DFT results

crystal	case	theory	remark	result
single gas-phase pair of neutral He and Sc atoms	lowest electronic state found, relative to the separate atoms	scalar-relativistic LDA	not checked against measurements	interaction energy (0.6 Å apart) 77.57 eV; interaction energy (0.7 Å apart) 49.71 eV; interaction energy (0.8 Å apart) 32.97 eV; interaction energy (0.9 Å apart) 22.07 eV; interaction energy (1 Å apart) 14.64 eV; interaction energy (1.1 Å apart) 9.552 eV
single gas-phase pair of neutral Fe and Br atoms	lowest electronic state found, relative to the separate atoms	scalar-relativistic LDA	not checked against measurements	interaction energy (0.6 Å apart) 819.7 eV; interaction energy (0.7 Å apart) 480.5 eV; interaction energy (0.8 Å apart) 285.9 eV; interaction energy (0.9 Å apart) 169.7 eV; interaction energy (1 Å apart) 102.2 eV; interaction energy (1.1 Å apart) 62.76 eV
single gas-phase pair of neutral Cl and Sc atoms	lowest electronic state found, relative to the separate atoms	scalar-relativistic CCSD(T)	not checked against measurements	interaction energy (0.45 Å apart) 1075.5 eV; interaction energy (0.5 Å apart) 810.3 eV; interaction energy (0.6 Å apart) 490.0 eV; interaction energy (0.7 Å apart) 315.7 eV; interaction energy (0.8 Å apart) 199.6 eV; interaction energy (0.9 Å apart) 124.5 eV
single gas-phase pair of neutral Sn and Ta atoms	lowest electronic state found, relative to the separate atoms	scalar-relativistic MP2	not checked against measurements	interaction energy (0.45 Å apart) 5566.4 eV; interaction energy (1 Å apart) 275.6 eV
single gas-phase pair of neutral Re and Bi atoms	lowest electronic state found, relative to the separate atoms	scalar-relativistic ωB97M-V	not checked against measurements; lacks spin-orbit coupling, which matters here	interaction energy (1.2 Å apart) 155.4 eV; interaction energy (1.3 Å apart) 102.8 eV; interaction energy (1.4 Å apart) 68.54 eV; interaction energy (1.5 Å apart) 46.18 eV; interaction energy (1.6 Å apart) 30.33 eV; interaction energy (1.8 Å apart) 11.67 eV
an isolated pair of neutral Te and Tl atoms	lowest electronic state found, relative to the separate atoms	scalar-relativistic Hartree-Fock	not checked against measurements	interaction energy (0.9 Å apart) 583.9 eV; interaction energy (1 Å apart) 372.5 eV; interaction energy (1.1 Å apart) 238.3 eV
an isolated pair of neutral Si and Tl atoms	lowest electronic state found, relative to the separate atoms	scalar-relativistic LDA	not checked against measurements	interaction energy (0.6 Å apart) 924.2 eV; interaction energy (0.7 Å apart) 555.2 eV; interaction energy (0.8 Å apart) 343.6 eV; interaction energy (0.9 Å apart) 213.6 eV
an isolated pair of neutral Ar and Os atoms	lowest electronic state found, relative to the separate atoms	scalar-relativistic PBE0	not checked against measurements; lacks spin-orbit coupling, which matters here	interaction energy (1 Å apart) 140.1 eV; interaction energy (1.1 Å apart) 88.94 eV; interaction energy (1.2 Å apart) 57.52 eV; interaction energy (1.3 Å apart) 37.66 eV; interaction energy (1.4 Å apart) 24.85 eV; interaction energy (1.5 Å apart) 16.53 eV
single gas-phase pair of neutral Sc and As atoms	lowest electronic state found, relative to the separate atoms	scalar-relativistic PBE0	not checked against measurements	interaction energy (0.6 Å apart) 676.5 eV; interaction energy (0.7 Å apart) 409.0 eV; interaction energy (0.8 Å apart) 261.6 eV; interaction energy (0.9 Å apart) 170.1 eV; interaction energy (1 Å apart) 110.3 eV; interaction energy (1.1 Å apart) 71.45 eV
an isolated pair of neutral Si and K atoms	lowest electronic state found, relative to the separate atoms	scalar-relativistic CCSD(T)	not checked against measurements	interaction energy (1.6 Å apart) 8.499 eV; interaction energy (1.8 Å apart) 4.464 eV; interaction energy (2 Å apart) 2.305 eV; interaction energy (2.2 Å apart) 0.646 eV; interaction energy (2.4 Å apart) -0.490 eV; interaction energy (2.6 Å apart) -1.117 eV
an isolated pair of neutral As and Sr atoms	lowest electronic state found, relative to the separate atoms	scalar-relativistic PBE0	not checked against measurements	interaction energy (0.3 Å apart) 8046.5 eV; interaction energy (0.35 Å apart) 5432.8 eV; interaction energy (0.4 Å apart) 3776.3 eV; interaction energy (0.45 Å apart) 2694.7 eV; interaction energy (0.5 Å apart) 1991.4 eV; interaction energy (0.6 Å apart) 1103.5 eV
an isolated pair of neutral Ge and Ir atoms	lowest electronic state found, relative to the separate atoms	scalar-relativistic Hartree-Fock	not checked against measurements; lacks spin-orbit coupling, which matters here	interaction energy (1 Å apart) 191.3 eV; interaction energy (1.1 Å apart) 121.7 eV; interaction energy (1.2 Å apart) 76.62 eV; interaction energy (1.3 Å apart) 48.02 eV; interaction energy (1.4 Å apart) 29.76 eV; interaction energy (1.5 Å apart) 18.14 eV
single gas-phase pair of neutral V and Ni atoms	lowest electronic state found, relative to the separate atoms	scalar-relativistic r²SCAN	not checked against measurements; r2SCAN's free V atom has a configuration that isn't the lowest in CCSD(T)	interaction energy (1.4 Å apart) 5.124 eV; interaction energy (1.5 Å apart) 2.085 eV; interaction energy (1.6 Å apart) 0.265 eV; interaction energy (1.8 Å apart) -1.459 eV; interaction energy (2 Å apart) -1.955 eV
isolated neutral K–K atom pair	lowest electronic state found, relative to the separate atoms	scalar-relativistic LDA	not checked against measurements	interaction energy (3 Å apart) -0.346 eV; interaction energy (3.25 Å apart) -0.533 eV
an isolated pair of neutral As and Zr atoms	lowest electronic state found, relative to the separate atoms	scalar-relativistic PBE0	not checked against measurements	interaction energy (0.7 Å apart) 630.3 eV; interaction energy (0.8 Å apart) 382.6 eV; interaction energy (0.9 Å apart) 244.0 eV; interaction energy (1 Å apart) 159.2 eV; interaction energy (1.1 Å apart) 104.2 eV; interaction energy (1.2 Å apart) 67.93 eV
single gas-phase pair of neutral Al and Tl atoms	lowest electronic state found, relative to the separate atoms	scalar-relativistic LDA	not checked against measurements; lacks spin-orbit coupling, which matters here	interaction energy (1 Å apart) 130.2 eV; interaction energy (1.1 Å apart) 83.01 eV; interaction energy (1.2 Å apart) 53.73 eV; interaction energy (1.3 Å apart) 35.17 eV; interaction energy (1.4 Å apart) 23.10 eV; interaction energy (1.5 Å apart) 15.05 eV
an isolated pair of neutral S and Ca atoms	lowest electronic state found, relative to the separate atoms	scalar-relativistic PBE0	not checked against measurements	interaction energy (1.6 Å apart) 5.283 eV; interaction energy (1.8 Å apart) -0.186 eV; interaction energy (2 Å apart) -2.730 eV
single gas-phase pair of neutral Ca and Mn atoms	lowest electronic state found, relative to the separate atoms	scalar-relativistic Hartree-Fock	not checked against measurements	interaction energy (1.1 Å apart) 52.34 eV; interaction energy (1.2 Å apart) 36.73 eV; interaction energy (1.3 Å apart) 26.35 eV; interaction energy (1.4 Å apart) 19.56 eV; interaction energy (1.5 Å apart) 15.06 eV; interaction energy (1.6 Å apart) 11.94 eV
single gas-phase pair of neutral C and Ag atoms	lowest electronic state found, relative to the separate atoms	scalar-relativistic PBE0	not checked against measurements	interaction energy (1 Å apart) 37.53 eV; interaction energy (1.1 Å apart) 22.62 eV; interaction energy (1.2 Å apart) 13.32 eV; interaction energy (1.3 Å apart) 7.451 eV; interaction energy (1.4 Å apart) 3.732 eV; interaction energy (1.5 Å apart) 1.386 eV
single gas-phase pair of neutral Al and Ag atoms	lowest electronic state found, relative to the separate atoms	scalar-relativistic PBE0	not checked against measurements	interaction energy (1.8 Å apart) 1.414 eV; interaction energy (2 Å apart) -0.659 eV; interaction energy (2.2 Å apart) -1.552 eV
single gas-phase pair of neutral B and Cs atoms	lowest electronic state found, relative to the separate atoms	scalar-relativistic r²SCAN	not checked against measurements	interaction energy (2 Å apart) 0.351 eV; interaction energy (2.2 Å apart) -0.593 eV; interaction energy (2.4 Å apart) -1.064 eV
an isolated pair of neutral Ne and Tl atoms	lowest electronic state found, relative to the separate atoms	scalar-relativistic PBE0	not checked against measurements; lacks spin-orbit coupling, which matters here	interaction energy (1.5 Å apart) 12.45 eV; interaction energy (1.6 Å apart) 8.298 eV; interaction energy (1.8 Å apart) 3.782 eV; interaction energy (2 Å apart) 1.765 eV; interaction energy (2.2 Å apart) 0.831 eV; interaction energy (2.4 Å apart) 0.387 eV
single gas-phase pair of neutral Ne and Y atoms	lowest electronic state found, relative to the separate atoms	scalar-relativistic ωB97M-V	not checked against measurements	interaction energy (1.1 Å apart) 45.87 eV; interaction energy (1.2 Å apart) 31.14 eV; interaction energy (1.3 Å apart) 21.01 eV; interaction energy (1.4 Å apart) 14.03 eV; interaction energy (1.5 Å apart) 9.296 eV; interaction energy (1.6 Å apart) 6.133 eV
single gas-phase pair of neutral Se and Bi atoms	lowest electronic state found, relative to the separate atoms	scalar-relativistic LDA	not checked against measurements	interaction energy (0.8 Å apart) 638.7 eV; interaction energy (0.9 Å apart) 392.5 eV; interaction energy (1 Å apart) 245.1 eV